Crystal & Space group & Case & Method & Remark & Result \\
\hline
diamond (110) (H-terminated apart from the reacting site) & - & reaction SiH2(g) → SiH2* (addition to dangling bonds; one Si atom bonds to the bare site) at a bare C atom, a neighbouring C bears H, 1.07 nm² cell & r²SCAN+rVV10 & a structure isn't fully relaxed & change in the product's energy relative to the separated reactants on including ZPE 0.16 eV \\
reaction SiH3CH3* → CH3* + SiH3* on Ni-terminated δ-Ni2Si(100) (axes b < a < c) precovered with 2.9 PF3 per nm² & - & 1.05 nm² cell & rev-vdW-DF2 & not checked against measurements; it may split as it lands; the layer rearranges into a higher form than its reference, and a lower one may exist & ΔE_rxn (species adsorbed separately) -0.04 eV \\
gas-phase ligand exchange MoCp2Cl2 + BH3 → MoHCp2Cl + BH2Cl & - & - & r²SCAN-D4//ωB97X-D3(BJ) & not checked against measurements & ΔH‡(298 K) relative to separated reactants on the singlet surface 34.1 kJ/mol \\
the gas-phase ion-pair formation e⁻ + Te(NH2)(NEt2) → Te(NEt2)⁺ + NH2⁻ + e⁻ & - & - & ωB97M-V//ωB97X-D3(BJ) & not checked against measurements; a ground state's spin is unsure; spin-contaminated & reaction threshold energy from thermochemistry at 0 K 8.85 eV \\
cubic Y2O3 & Ia-3 & Si on Y's site next to interstitial H, charge +2, C1 symmetry & DFT (r2SCAN) & - & d(H–O) at the defect 0.987 Å; d(H···O) from the defect H to the closest acceptor it faces 1.76 Å; mean Si–O distance (defect Si to 4 O neighbours) 1.685 Å; net spin magnetic moment 0 μ_B \\
atomic H on H-precovered (11.0 nm⁻²) Al/Ni-terminated NiAl(110) & - & 1.64 nm² cell & optB88-vdW//rev-vdW-DF2 & the same calculation in rev-vdW-DF2 missed its lab check on clean surfaces & formation energy relative to H2(g) 0.00 eV \\
amorphous SiO2 with 1.4 free OH per nm² & - & one impact of a neutral 25 eV Xe atom, incident along the normal, on a line that passes 0.34 Å from O 0.6 Å below the top and 1.46 Å from Si 1.2 Å below the top, slab at 0 K, at the moment of the greatest force on the projectile & r²SCAN molecular dynamics & the total energy wasn't well conserved; one trajectory, not a mean; a learned potential made the glass & E_kin of the projectile 17.22 eV \\
bare AlN(10-10) surface & - & band of the torsion of CH3 bonded to N (mixed with the motion of the slab's own bonds; 5 modes per cell) at the reacting site after the step Hf(NMe2)4 → Hf(NMe2)3* + NMe2*, 0.9 nm² cell & rev-vdW-DF2 & not checked against measurements; the product may have lower forms; less sure, as it couples to atoms that were held & IR intensity per cell with the field normal to the surface 1.7 km/mol \\
gas-phase dissociative ionization e⁻ + Ti(NMe2)3(O2CH) → Ti(NMe2)2(O2CH)⁺ + NMe2 + 2 e⁻ & - & - & r²SCAN-D4//ωB97X-D3(BJ) & not checked against measurements & reaction threshold energy from thermochemistry at 0 K 8.71 eV \\
Al7 Ga1 N8 & Cm & point defect Re_Al, an ordered alloy, on the 4b site with 4 N neighbours at a mean 1.89 Å, with the pure elements as reservoirs & hybrid DFT (HSE06) & a hybrid suits this metal reservoir poorly; not checked against measurements & formation energy at the VBM for charge state 0 7.01 eV; formation energy at the VBM for charge state -1 11.34 eV; formation energy at the VBM for charge state -2 16.23 eV \\
the reaction MoCl5* + B* → MoCl4* + BCl* on Mo(321) precovered with 16.2 B per nm² & - & 1.11 nm² cell & rev-vdW-DF2 & the search may have missed a lower arrangement of the layer & stretched Mo-Cl bond length in the TS geometry (bond breaking) 2.95 Å; transition-state Cl–B distance for the bond being formed 2.33 Å; imaginary frequency of the transition state (magnitude, rigid slab) 129 cm⁻¹; net adsorbate charge at the transition state from Bader analysis -1.15 e; ΔE_ZPE‡ for the forward reaction -0.04 eV \\
amorphous indium gallium zinc oxide with an atomic ratio of In:Ga:Zn = 2:1:3 & - & O atom (neighbours Ga at 1.86 Å (which has 4 O), Zn at 1.99 Å (4 O), Zn at 2.09 Å (4 O), In at 2.18 Å (6 O)), defect-free, quenched sample 7 & r²SCAN ΔSCF & not checked against measurements; a learned potential made the glass & O 1s core-level shift (CLS) from the mean O binding energy in the pristine film 0.82 eV \\
Mo(110)/a-SiO2/Mo(110) MIM structure with 1.8 added oxygen atoms per nm² & - & interstitial B (1.7 Å into the amorphous SiO2 from the electrode's outer plane; nearest its centre are B at 0.0 Å, O at 1.4 Å and O at 1.4 Å) in a stack & PBEsol on r²SCAN geometries & atoms' shifts narrowly missed their lab check; one small model of the interface; the stack has a lower, rebuilt form; includes a wider rearrangement of the stack & change in O 1s binding energy on introducing the defect (initial-state model, single atom, higher in value of 2 kinds of site 3.7 Å from the defect centre) 0.20 eV; defect-induced Mo 3d core-level binding energy shift (initial-state approximation, single atom at 3.9 Å from the defect centre, lower-valued of 2 groups there) -0.27 eV; change in Mo 3d binding energy on introducing the defect (initial-state model, single atom, higher in value of 2 kinds of site 3.9 Å from the defect centre) 0.08 eV; initial-state O 1s XPS shift produced by the defect at a single atomic site 4.0 Å from its center 0.32 eV \\
dissociation of adsorbed Al(N(CH3)2)2(EtCp) into Al(N(CH3)2)(EtCp) and N(CH3)2, both adsorbed, on Al/Ru-terminated RuAl(110) & - & - & r²SCAN+rVV10//rev-vdW-DF2 & the same calculation in rev-vdW-DF2 missed its lab check; an adsorbate's ring lies on the surface, and has nearly left its metal; the slab's lower magnetic state isn't used & transition-state energy relative to the adsorbed reactant 1.35 eV \\
GaN(0001), with OH on three in four of the top Ga atoms and H2O on the rest & - & etch step *Ga + *OH + HCl(g) + H2O(g) → *Ga-Cl + H2O(g) + H2O(g) (HCl turning OH into H2O, with H2O as the proton's relay), 1.05 nm² cell & ωB97M-V//r²SCAN+rVV10 & not checked against measurements; the polar slab has an unscreened field; the surface is metastable, as it has a lower form & total binding energy of the two co-adsorbed molecules before reaction (negative if bound) -0.91 eV; reaction energy ΔE = E(separated products) − E(separated reactants) -0.61 eV; ΔE_rxn (separated reactants → separated products, most favourable site found) -0.63 eV; reaction energy to the adsorbed products, referenced to the separated reactants, excluding desorption -0.88 eV; combined desorption energy of the two gas-phase products 0.26 eV \\
amorphous indium gallium zinc oxide with an atomic ratio of In:Ga:Zn = 1:2:1 & - & O atom (bonded to 2 Ga and 1 Zn at 1.88 to 1.95 Å), defect-free, quenched sample 8 & DFT (r2SCAN) & such values missed their lab check; a learned potential made the glass & ¹⁷O NMR quadrupolar coupling parameter C_Q 4.15 MHz; quadrupolar asymmetry 0.10 \\
rutile tin dioxide & P42/mnm & nearest-neighbor Al_Sn–Ga_Sn pair, charge -1, spin 1/2, about Cs symmetry, nucleus: O with 1 Al at 2.09 Å, 1 Sn at 2.19 Å and 1 Ga at 2.23 Å, with the most spin & hybrid DFT (HSE06) & - & p-orbital spin population in the atom's PAW sphere 0.725 electrons \\
[Ca(NH2OH)(OH)(H2O)6]⁺ in aqueous solution & - & dodecahedral, singlet, ligand bound by 1 amine N, protonated at O on N; ligand, in any protonation state: hydroxylamine & ωB97M-V/SMD//B3LYP-D4 with no outer waters & - & Wiberg bond index between Ca and the amine N of the ligand 0.06; WBO(Ca–OH) 0.08; lowest Ca–O(H2O) WBI 0.05; maximum Ca–OH₂ Wiberg bond index 0.06 \\
hexagonal La2O3 & P-3m1 & Ge on La's site next to Ge on La's site, charge +1, spin 1/2, about C1 symmetry, nucleus: O with 5 La at 2.42 to 2.82 Å, 3.31 Å from the atom with the most spin, mean of 2 alike & hybrid DFT (HSE06) & this charge is never the stable one & principal component of A(¹⁷O) with the smallest absolute value -6.49 MHz; intermediate-magnitude principal value of the ¹⁷O hyperfine tensor -6.54 MHz; ¹⁷O principal hyperfine coupling constant (largest in magnitude) -17.6 MHz; core-polarization contribution to the ¹⁷O isotropic hyperfine coupling constant 3.02 MHz \\
4H-SiC & P63mc & vanadium (V, which isn't a vacancy) on Si's site next to a vacancy of Si, on the hexagonal site of Si and the quasi-cubic site of Si, net spin 2 μB at charge -1 and 1 μB at charge -2 & DFT (r2SCAN) & the spin is unsure; such values missed their lab check & full width at half maximum of the emission band at 0 K for hole capture at charge -2 0.33 eV \\
HZO & Pc & nearest-neighbor Si_Hf–Si_Hf pair, polar orthorhombic phase, Hf and Zr in alternate (001) planes, charge +1, spin 1/2, about C1 symmetry, nucleus: Zr with 7 O at 2.05 to 2.66 Å, 2.66 Å from the atom with the most spin & PBEsol on HSE06 geometries & a lower, rearranged state exists; the isotropic part lacks core polarization & ⁹¹Zr dipolar hyperfine term T (A∥ = a_iso + 2T) 0.18 MHz \\
monoclinic hafnium oxide & P21/c & nearest-neighbor In_Hf–Nb_Hf pair, charge 0, atom: O with 1 Nb at 1.88 Å, 1 Hf at 2.13 Å and 1 In at 2.31 Å, 1.9 Å from the defect & HSE06 ΔSCF on r²SCAN geometries & such values missed their lab check & O 1s binding energy shift with respect to the corresponding site in the pristine bulk 0.29 eV; O 1s XPS chemical shift vs. the mean of all oxygen sites in the defect-free crystal 0.03 eV \\
reaction Rh(Me-amd)(CO)2* → Rh(CO)2* + Me-amd* on Rh(111) precovered with 10.2 H per nm² & - & 1.57 nm² cell, Me-amd: N,N'-dimethylacetamidinate & rev-vdW-DF2 & this method missed its lab check on clean surfaces' barriers; a ligand is bound by another atom than usual; the barrier may be far too high, as the path may not begin at the reactant's lowest pose; DFT didn't follow the whole path & transition-state energy relative to the adsorbed reactant 0.33 eV \\
the reaction SiI2CH3* → SiICH3* + I* on Si-terminated HfSi(210) (axes b < c < a) & - & - & RPBE//rev-vdW-DF2 & not checked against measurements & ΔE_rxn (species adsorbed separately) -0.26 eV \\
clean Ni(111) & - & O atom (in CO; bonded to C) of reacted Mo(CO)6 (split into C5MoO5 (on Ni) and CO (on Ni)), coverage 1.20 per nm² & RPBE ΔSCF on r²SCAN+rVV10 geometries & its lab check passed, but had no case like this; other products may be lower & O 1s BE (vs. EF, one-point calibration to experiment) 530.71 eV \\
Bi1 Sb1 Te3 & P2/m & point defect Gd_Bi, an ordered alloy, with the pure elements as reservoirs & hybrid DFT (HSE06) & an unsure finite-size correction; the guest's 4f shell is frozen; not checked against measurements & ΔHf (EF = E_VBM + Eg/2) -3.40 eV; ground-state defect charge for EF − EV = Eg/2 0.00 e; formation energy at the VBM for charge state 0 -3.40 eV \\
α-alumina & - & nearest-neighbor Ge_Al–Ge_Al pair, charge -1, spin 1/2, about C1 symmetry, nucleus: O with 3 Al at 1.85 to 1.98 Å and 1 Ge at 2.14 Å, 2.14 Å from the atom with the most spin & hybrid DFT (HSE06) & this charge is never the stable one & principal component of A(¹⁷O) with the smallest absolute value -33.6 MHz; intermediate-magnitude principal value of the ¹⁷O hyperfine tensor -33.7 MHz; ¹⁷O principal hyperfine coupling constant (largest in magnitude) -58.2 MHz; core-polarization contribution to the ¹⁷O isotropic hyperfine coupling constant 6.00 MHz \\
near-interface O vacancy with 2 N substituted for 2 O beside it, for amorphous HfO2 on amorphous In2O3 & - & 2.0 Å into the amorphous HfO2 from interface 1 & DFT (r2SCAN) & one site in one model; a lower state of another sort isn't counted; a lower structure may be missing; the defect moves or rebonds away from this site; a nearby site is lower; an unsure charge correction; not checked against measurements & ΔE_pass vs. gas-phase N2 and O2 molecules, negative if exothermic, EF at the mid-gap of a-In2O3 7.02 eV \\
O/Cl:Ge(100)-(2×1) (one Cl on every dimer atom, 3.1 O nm⁻²) & - & 1.28 nm² cell & rev-vdW-DF2//r²SCAN+rVV10 & a rebuilt layer, which a real surface needn't reach; r2SCAN+rVV10 missed its lab check on level shifts & ΔV_vac relative to the unmodified surface, referenced to the bulk-like potential in the slab interior 0.11 eV \\
complexation equilibrium [VO(H2O)5]²⁺ + C2H4NO2⁻ ⇌ [VO(C2H4NO2)(H2O)3]⁺ + 2 H2O in water & - & ligand, in any protonation state: glycinate & PBE0-D3(BJ)/SMD//B3LYP-D4 with no outer waters & the same calculation in ωB97M-V/SMD missed its lab check; the method's mean absolute error on like measurements is 10.0 log units & base-10 logarithm of the binding constant K at 25 °C 20.8 \\
S substituting for Al at the Σ5 (310)[001] symmetric tilt grain boundary in θ-CuAl2 & - & 2.2 solute atoms per nm² & DFT (r2SCAN) & may include another fault beside the boundary & closest S-Al approach 2.34 Å; Bader charge of the S solute -1.71 e; dilation normal to the GB plane relative to the clean GB 0.04 Å \\
MnCl2(10-14) & - & reaction Mn* + 2 Cl* + 2 H(Me2amd)(g) → Mn vacancy + Mn(Me2amd)2(g) + 2 HCl(g) (Me2amd = N,N'-dimethylacetamidinate) at a top Mn atom (originally bonded to 5 Cl), 1.58 nm² cell & r²SCAN+rVV10 & this method missed its lab check on which materials etch & ΔE_overall per atom removed 3.86 eV \\